Computed values

orthorhombic NaSi2N3 (Cmc21) by PET-OMat, on slabs that it relaxed and DFT didn't => weighted surface energy of the Wulff shape (slabs relaxed by MLIP only) 1.63 J/m^2, area fraction of the dominant facet family in the Wulff shape (slabs relaxed by MLIP only) 54 %, flatness of the Wulff polyhedron from surface slabs optimised solely by an ML potential 1.591, elongation ratio of the Wulff construction (ML-potential-relaxed slabs, no DFT relaxation) 1.03, equilibrium morphology sphericity from slabs optimized solely with a machine learning force field 0.88
monoclinic Zn2SnGeN4 (Pc) by PET-OMat, on slabs that it relaxed and DFT didn't => weighted surface energy of the Wulff shape (slabs relaxed by MLIP only) 1.53 J/m^2, area fraction of the dominant facet family in the Wulff shape (slabs relaxed by MLIP only) 21 %, flatness of the Wulff polyhedron from surface slabs optimised solely by an ML potential 1.064, elongation ratio of the Wulff construction (ML-potential-relaxed slabs, no DFT relaxation) 1.15, equilibrium morphology sphericity from slabs optimized solely with a machine learning force field 0.95